Calculated properties

## cleavage by aqueous HF of the Si–N bond of Si(NH2)2-NH in cyclic Si(NH2)2NH(SiH2NH), a cluster model for silicon nitride, 3 further explicit waters, etchant at 1 mol/L, associative path
ωB97M-V/SMD//B3LYP-D4 results
remark: this method missed its lab check
electronic energy of the exit-channel complex relative to the separated-reactant asymptote: -225.8 kJ/mol

## amorphous SiO2 with 4.1 OH per nm², reaction O-Si(OEt)3* + H2O → O-Si(OH)(OEt)2* + EtOH (co-reactant's ligand exchange; following O-H* + Si(OEt)4 → O-Si(OEt)3* + EtOH; the grafted Si is bonded to one O of the surface), 1.45 nm² cell
r2SCAN+rVV10 results
remark: this method missed its lab check on barriers; a higher saddle may lie on the way; a lower path may exist; one patch of a glass that a learned potential made
ΔE‡ (from the adsorbed state): 1.07 eV
TS energy vs. separated reactants: 0.54 eV
backward barrier from the adsorbed products: 0.59 eV

## O-site Cl dopant in amorphous InGaZnO (In/Ga/Zn = 2/1/2)
HSE06 hybrid DFT results
remark: a learned potential made the glass; not checked against measurements
O vacancy filling energy standard deviation across sites (½Cl2 as the source, initial charge 0, final charge +1, Fermi energy at the CBM): 0.38 eV
O vacancy filling energy standard deviation across sites (½Cl2 as the source, initial charge +2, final charge +1, Fermi energy at the CBM): 0.57 eV

## the gas-phase dissociation AlH(iPr) → Al(iPr) + H
CCSD(T)//ωB97X-D3(BJ) results
remark: not checked against measurements
dissociation energy at 0 K: 1.97 eV

## CO on N's site in free-standing monolayer h-BN
rev-vdW-DF2 results
remark: such values missed their lab check
donor level (+/0) above E_v: -0.24 eV
absolute (+1/0) transition level (vacuum level = 0): -6.21 eV
acceptor level (0/-) above E_v: 2.35 eV
absolute (0/-1) transition level (vacuum level = 0): -3.62 eV

## gaseous LaCp2(OH)
PBE0-D3(BJ) results
shortest La-C bond in the coordination sphere of the central atom: 2.814 Å
longest La–C distance from central atom to ligand: 2.838 Å
La-O internuclear separation (center-ligand): 2.135 Å
intrinsic atomic orbital partial charge on the central lanthanum: 1.23 e
net Bader charge on the La center: 2.01 e

## aqueous Si-Ge scission with F⁻ as the etching species (SiHF2-GeH3 cluster for SiGe), 3 further explicit waters, etchant at 1 mol/L, associative path
ωB97M-V/C-PCM//B3LYP-D4 results
remark: this method missed its lab check; no saddle was found, so a constrained structure stands in for it; in ωB97M-V/SMD it lies below a neighboring minimum, so is no barrier from that side
Gibbs energy of activation Δ‡G for TS1 measured from the isolated reactants (formation of the Si-F bond, 25 °C): 36.2 kJ/mol

## zinc blende GaN doped with Zr on 18.8% of cation sites, charge-compensated by cation vacancies on 6.25% of cation sites, stress-free, one quasi-random Ga36Zr9N48 cell
r2SCAN meta-GGA results
remark: not checked against measurements
lattice parameter a: 4.571 Å

## pristine β-Si3N4(0001), surface Si atom (bonded to 3 N, and to Cl of the adsorbate; 0.4 Å below the adsorbate-free surface's top heavy atom; one of 3 alike) beside intact adsorbed BCl3, coverage 0.67 per nm²
PBEsol ΔSCF on r2SCAN+rVV10 geometries results
remark: its lab check passed, but had no case like this; the surface is metastable, as it has a lower form; at best metastable, as a reacted form is lower
Si 2p3/2 core ionization energy (relative to the vacuum level of the surface with no adsorbate, calibrated using one experimental peak): 107.41 eV
Si 2p3/2 relative binding energy (substrate line set to zero): 0.69 eV

## amorphous SiBCN with 8% H (modelled as Si28B24N54C8H10), reaction B-N + H2O → B-OH + H-N of one molecule with one B-N bond, at one 1.44 Å bond picked for a low product, with the attacked B bonded to 2 N and 1 C, and the leaving N to 1 H and 2 B at angles of 104° and 114° to the bond, before the molecule comes
r2SCAN+rVV10 results
remark: the glass is a bond-switching model
Bader charge on the attacked B atom: 2.16 e
Bader charge of the leaving nitrogen: -2.00 e

## a single Pb adatom on monolayer MoS2
r2SCAN+rVV10 results
distance to the closest S atom at the energetically most favorable site: 2.63 Å
adatom z coordinate at its ground-state site, with the clean surface's topmost atom at z = 0: 2.61 Å
Bader partial charge at the energetically preferred site: 0.34 e
adatom spin moment magnitude (Hirshfeld) at the preferred adsorption site: 1.32 μB

## free-standing (-111) slab of monoclinic (P21/c) HfO2 with 5 cation layers, with 4 × (O added as a peroxide) on each face per 44 Å² cell
r2SCAN+rVV10 results
remark: not checked against measurements
surface formation energy (mean of both faces, relative to the crystal and free O2 at 0 K): 2.4 J m⁻²
relative energy (references: bulk monoclinic P21/c and free O2, 0 K): 646.1 meV per cation
adsorption energy per O atom as peroxide, relative to the bare film and O2 (negative if favorable): 0.592 eV
magnitude of the vacuum-level offset between the two faces: 0.00 eV
change in ionization potential relative to the bare film (from the bulk VBM, averaged over both surfaces): 1.67 eV